crystal & space group & case & functional & remark & result \\
\hline
Tc2As3P5 & P1 & on the lattice of Mn2As3P5 & DFT-PBEsol & - & theoretical band-gap energy 0.2 eV \\
NbWTi2C4 & R3m, no. 160 & - & DFT-PBEsol & - & formation energy from the elements -0.6 eV/atom \\
TlCl2Br & Cm & - & SCAN+rVV10 & doubtful & hole eff. mass (directional harmonic avg.) 2.783 m_0 \\
CdZn$_3$SeTe$_3$ & Amm2 & ε$_{biax}$ = -0.5% in the (010) plane & Stillinger-Weber (force field) & - & strain energy per atom 0.408 meV atom⁻¹; mean in-plane normal stress in the tension-positive convention -0.459 GPa \\
PtPd2Cu & P4/mmm & - & PET-MAD-S 1.6 (machine-learned potential) & - & min. optical phonon freq. at Γ (imag. as negative) 126.4 cm⁻¹ \\
ZrTa$_3$Si$_2$Ge$_2$Te$_4$ & Fmm2 & - & HSE12s & doubtful: it includes the strain energy of another functional's geometry & ZrTa$_3$Si$_4$Te$_4$–ZrTa$_3$Ge$_4$Te$_4$ mixing energy (I4mm endmembers as reference) 4.547 meV atom⁻¹ \\
LaSeO$_3$Cl & P2$_1$/m & - & r2SCAN+D4 & - & min. optical phonon freq. at Γ (imag. as negative) 35.14 cm⁻¹; average ε$_∞$ 2.890; static refractive index n(0) averaged over directions 1.700 \\
ZrFeRhGa & F$\bar{4}$3m & ε$_{biax}$ = -0.75% in the (001) plane & DFT-r2SCAN & without LO-TO splitting & highest phonon wavenumber at q = 0 (without LO–TO splitting) 240 cm⁻¹ \\
ScBiS3 & R3c & -0.8% uniaxial strain along [1-100] & r2SCANh & - & theoretical band-gap energy 2.4 eV \\
Ga4SiGe3O14 & R-3m & - & DFT-PBEsol & - & min. optical phonon freq. at Γ (imag. as negative) -142.3 cm⁻¹ \\
Sc2VMoGa2 & P-4m2 & - & PBEsol+DMFT & - & largest lasting magnetic moment of any d shell in the paramagnetic regime 0.300 μ_B; max. d-shell μ$_{inst}$ 1.884 μ_B; mass enhancement m*/m 1.085 \\
CoRh$_3$Fe$_2$Ga$_2$ & Fmmm & - & MACE-MPA-0 (machine-learned potential) & - & formation energy from the elements -0.3 eV/atom \\
AsSI & P2$_1$/m & at the lattice parameters of AsSBr & HSE06+D3 & - & theoretical smallest direct gap 1.984 eV \\
Sb$_2$Se$_3$S & Cm & - & r2SCAN+D3(BJ) & - & V/N 27 Å³ per atom \\
BeCdSe2 & Cm & -1.5% biaxial strain in the (010) plane & DFT-PBEsol & - & V/N 21 Å³ per atom \\
ZrTi$_2$Mo & P4/mmm & - & EAM (force field) & doubtful: it relaxed to a cell whose proportions differ from the given one's by over 8% & min. optical phonon freq. at Γ (imag. as negative) 145.1 cm⁻¹ \\